Simulation summary

Within r2SCAN, BaInSn4 in F-43m, No. 216 is found to have a L* (CIELAB colour) of 89, a colour parameter a* of 2, a b* value of -1 and a C* (CIELAB color) of 2.